Simulation summary

Compound & Space group & Functional & Result \\
\hline
Pd2Cu2Al3 & R-3m & DFT-r2SCAN & electrons per atom (filled shells, Pd 4d) 9.4; band centre from the Fermi level (filled shells, Pd 4d) -4.24 eV; electrons per atom (filled shells, Cu 3d) 9.7; band centre from the Fermi level (filled shells, Cu 3d) -3.40 eV; electrons per atom (filled shells, Al 3p) 2.4; band centre from the Fermi level (filled shells, Al 3p) -4.24 eV \\
La2Zn7Sn & P-4m2 & DFT-r2SCAN & electrons per atom (filled shells, Sn 5s) 1.6; band centre from the Fermi level (filled shells, Sn 5s) -7.74 eV; electrons per atom (filled shells, Sn 5p) 3.6; band centre from the Fermi level (filled shells, Sn 5p) -2.99 eV \\
LaPt$_{2}$In$_{2}$ & P2$_{1}$/m & DFT-r2SCAN & electrons per atom (filled shells, La 5d) 2.1; band centre from the Fermi level (filled shells, La 5d) -2.93 eV; electrons per atom (filled shells, La 4f) 0.2; band centre from the Fermi level (filled shells, La 4f) -2.15 eV; electrons per atom (filled shells, Pt 5d) 9.0; band centre from the Fermi level (filled shells, Pt 5d) -3.24 eV \\
Ca4Cu3Zn2As5 & P63/mmc & DFT-r2SCAN & electrons per atom (filled shells, As 4p) 4.8; band centre from the valence band top (filled shells, As 4p) -3.57 eV \\
CeSI & Pbca & r2SCAN+rVV10 & electrons per atom (filled shells, Ce 5d) 1.7; electrons per atom (filled shells, Ce 4f) 1.2; band centre from the valence band top (filled shells, Ce 4f) -0.31 eV; electrons per atom (filled shells, S 3p) 4.6; band centre from the valence band top (filled shells, S 3p) -2.91 eV; electrons per atom (filled shells, I 5p) 5.3 \\
Cs3Np3ZrS8 & R-3m & r2SCAN+rVV10 & electrons per atom (filled shells, Cs 5p) 6.0; band centre from the valence band top (filled shells, Cs 5p) -9.73 eV; electrons per atom (filled shells, Np 6d) 1.9; electrons per atom (filled shells, Np 5f) 4.2; band centre from the valence band top (filled shells, Np 5f) -0.80 eV; electrons per atom (filled shells, Zr 4d) 2.5 \\
FeGe$_{2}$O$_{4}$ & P4$_{1}$22 & r2SCAN+U & electrons per atom (filled shells, Fe 3d) 6.2; band centre from the valence band top (filled shells, Fe 3d) -3.53 eV; electrons per atom (filled shells, Ge 4s) 1.2; band centre from the valence band top (filled shells, Ge 4s) -6.58 eV; electrons per atom (filled shells, Ge 4p) 1.0; band centre from the valence band top (filled shells, Ge 4p) -5.45 eV \\
Fe$_{3}$Co & R-3m & DFT-r2SCAN & electrons per atom (filled shells, Fe 3d) 6.8; band centre from the Fermi level (filled shells, Fe 3d) -2.48 eV; electrons per atom (filled shells, Co 3d) 7.7; band centre from the Fermi level (filled shells, Co 3d) -2.76 eV \\
VFe$_{6}$Sn & P4/mmm & DFT-r2SCAN & electrons per atom (filled shells, V 3d) 3.9; band centre from the Fermi level (filled shells, V 3d) -2.67 eV; electrons per atom (filled shells, Fe 3d) 6.8; band centre from the Fermi level (filled shells, Fe 3d) -2.79 eV; electrons per atom (filled shells, Sn 5s) 1.4; band centre from the Fermi level (filled shells, Sn 5s) -9.02 eV \\
HfTa2Ir9 & P4/mmm & DFT-r2SCAN & electrons per atom (filled shells, Hf 5d) 3.1; band centre from the Fermi level (filled shells, Hf 5d) -3.47 eV; electrons per atom (filled shells, Ta 5d) 3.9; band centre from the Fermi level (filled shells, Ta 5d) -3.74 eV; electrons per atom (filled shells, Ir 5d) 7.9; band centre from the Fermi level (filled shells, Ir 5d) -3.40 eV \\
Pd$_{4}$Pt$_{2}$Sn & C2/m & DFT-r2SCAN & electrons per atom (filled shells, Sn 5p) 2.5; band centre from the Fermi level (filled shells, Sn 5p) -4.37 eV \\
Ta2Fe6B & I4/mmm & DFT-r2SCAN & electrons per atom (filled shells, Ta 5d) 4.1; band centre from the Fermi level (filled shells, Ta 5d) -2.71 eV; electrons per atom (filled shells, Fe 3d) 6.8; band centre from the Fermi level (filled shells, Fe 3d) -2.32 eV; electrons per atom (filled shells, B 2p) 2.8; band centre from the Fermi level (filled shells, B 2p) -4.45 eV \\
C$_{10}$H$_{11}$ClO$_{3}$ & Cc & r2SCAN+rVV10 & electrons per atom (filled shells, Cl 3p) 5.1; band centre from the valence band top (filled shells, Cl 3p) -3.32 eV \\
Gd$_{2}$Cu$_{2}$O$_{2}$SeS & P4mm & DFT-r2SCAN & electrons per atom (filled shells, Gd 5d) 1.3; band centre from the valence band top (filled shells, Gd 5d) -4.27 eV; electrons per atom (filled shells, Gd 4f) 7.1; band centre from the valence band top (filled shells, Gd 4f) -4.53 eV; electrons per atom (filled shells, Cu 3d) 9.8; band centre from the valence band top (filled shells, Cu 3d) -2.15 eV \\
Cr$_{32}$N$_{3}$ & P2/m & DFT-r2SCAN & electrons per atom (filled shells, Cr 3d) 5.0; band centre from the Fermi level (filled shells, Cr 3d) -2.67 eV; electrons per atom (filled shells, N 2p) 4.2; band centre from the Fermi level (filled shells, N 2p) -6.56 eV \\
CdSnSbAs & I2$_{1}$2$_{1}$2$_{1}$ & r2SCAN+rVV10 & electrons per atom (filled shells, Cd 4d) 10; band centre from the Fermi level (filled shells, Cd 4d) -8.80 eV; electrons per atom (filled shells, Sn 5s) 1.4; band centre from the Fermi level (filled shells, Sn 5s) -8.09 eV; electrons per atom (filled shells, Sn 5p) 2.3; electrons per atom (filled shells, Sb 5s) 1.7 \\